DFT results

HSE06@PBE gives the (112̄0) surface plane of trigonal MgSiN₂ (magnesium silicon nitride) [P3m1, no. 156] (10.8 Å thick) an ionisation energy of 5.49 eV.

PBE predicts that LaScNb2O8 [I-4] has a formation energy from the elements of -3.09 eV per atom.

RPBE predicts that the (001) surface of VCr2O6 [P42/mnm] (12.8 Å film) has a total magnetic moment per atom of 0.56 μB per atom.

HSE06@PBE gives trigonal Mg₃SSe₂ [P3m1, no. 156] a calculated direct band gap of 3.499 eV.